First-principles data

crystal	space group	case	theory	remark	result
tetragonal Hf₅As₄	No. 87	-	PET-OMAD-S (machine-learned potential)	-	elastic stiffness c44 40.05 GPa; ν (Hill average) 0.316; polycrystalline longitudinal elastic wave velocity vl 3.556 km/s; vt (polycrystal) 1.846 km/s; ΘD (elastic) 220.4 K
Cu2AlGaSe4	I-4	-	rSCAN	-	atomic volume 22 Å^3/atom
rhombohedral CSi₅	No. 155	+1% biaxial strain in the (0001) plane	hybrid DFT (HSE06)	-	atomic volume 16 Å^3/atom
tetragonal BaAgSbO₄	No. 112	-	LAK	-	ΔHf -1.7 eV per atom
tetragonal HfAu₂	No. 139	-	DFT (PBEsol)	without LO-TO splitting	highest phonon wavenumber at q = 0 (without LO–TO splitting) 148 cm⁻¹
MoTlF6	R-3	-	DFT (LDA)	-	DOS near EF (about ±0.2 eV) 1.012 states/eV per atom; DOS spin polarization near EF 99.69 %; maximum local spin moment 0.790 μ_B
V2Sn	Cmcm	-	r²SCAN+D3(BJ)-ATM	-	DOS near EF (about ±0.2 eV) 0.697 states/eV per atom
tetragonal CsCdCl₂Br	No. 123	-	BLYP	-	atomic volume 34 Å^3/atom